Calculated properties

Within DFT (r2SCAN), the neutral arsenic vacancy (site 1 of 2) in B5P2As2Sb [#160] (simulation box of 30 atoms) is found to have an avg. 1NN radial relaxation around the defect (+ outward, − inward) of 0.088 Å and a maximum host-atom displacement of 0.172 Å.